{"formula": "a Σ3 twist (110) grain boundary in Cu with C in hole 1", "xc": "PET-MAD (a learned potential)", "segregation energy per defect [eV]": -0.306, "boundary energy [J/m²]": 0.587, "excess volume [Å]": 0.338}
{"formula": "form II of the copper Σ = 19 (116) grain boundary with oxygen occupying interstice 1", "xc": "PET-MAD (a learned potential)", "segregation energy per defect [eV]": -0.792, "boundary energy [J/m²]": 0.501, "excess volume [Å]": 0.324}
{"formula": "Cu Σ5(100) twist GB containing a vacancy at the expanded site", "xc": "r2SCAN (our DFT code, on a learned potential's structure)", "specific resistance [fΩ m²]": 0.1864}
{"formula": "Sb-for-Si substitution at plane 4, site 1 (4-fold coordinated by Si) in a-Ni₀.₅₀Si₀.₅₀-on-Si contact sample 1", "xc": "r2SCAN (VASP, relaxed, k points: 4, spin orbit: False)", "segregation energy from the bulk [eV]": -0.285, "shift of the electron barrier [eV]": -0.715, "volume added by the dopant [Å³]": 7.17}
{"formula": "Ga for Si in plane 1 (site 1, with 2 Ge and 2 Si as neighbours) at a contact of amorphous Ti0.50(Si,Ge)0.50 on Si0.5Ge0.5, sample 7", "xc": "PET-MAD (a learned potential, unrelaxed)", "segregation energy from the bulk [eV]": -0.0268}
{"formula": "S-doped Ru (112̄3) GB (substitutional, tight site)", "xc": "LDA (SIESTA, unrelaxed, basis: double-ζ polarised)", "specific resistance [fΩ m²]": 0.8355}
{"formula": "single palladium hop in the amorphous SiO₂ network (model D) along Si(IV)-O-Si(IV) unit 3 with a bridging angle of 115°", "xc": "PET-MAD (a learned potential)", "formation energy relative to the atom in crystalline Si [eV]": 3.01, "migration barrier [eV]": 0.00616}
{"formula": "oxygen adsorbed on Sc(0001)", "xc": "HSE06 (our DFT code, free layers: 2, layers: 4, vacuum ang: 18)", "O adsorption energy at 1/4 ML [eV]": -6.84, "change in work function at 1/4 ML [eV]": -0.23}
{"formula": "atomic oxygen on the V monolayer supported on Cu/Ni(111) at a strain of +7%", "xc": "PET-MAD (a learned potential)", "O adsorption energy at 1/4 ML [eV]": -6.45, "O adsorption energy from 1/4 to 1/2 ML [eV]": -5.80, "O adsorption energy from 1/2 to 1 ML [eV]": -4.58, "upright O vibration at 1/4 ML [cm⁻¹]": 525}
{"formula": "oxygen on Fe(110) at -1% strain", "xc": "r2SCAN (VASP)", "O adsorption energy at 1/4 ML [eV]": -3.61, "O adsorption energy from 1/4 to 1/2 ML [eV]": -2.35, "O adsorption energy from 1/2 to 1 ML [eV]": -1.36, "change in work function at 1/4 ML [eV]": 0.28, "upright O vibration at 1/4 ML [cm⁻¹]": 492}
{"formula": "Si hopping along O-Si⁴⁺-O in amorphous SiO2, model A (around 80: Si-O-Si 138° and 171°)", "xc": "r2SCAN (CP2K, on a learned potential's structure)", "formation energy relative to the atom in crystalline Si [eV]": 3.68, "energy change in the hop [eV]": 0.268}
{"formula": "oxygen adsorbed on Nb(110)", "xc": "r2SCAN (our DFT code, free layers: 2, layers: 4)", "O adsorption energy at 1/4 ML [eV]": -5.02, "change in work function at 1/4 ML [eV]": -0.21}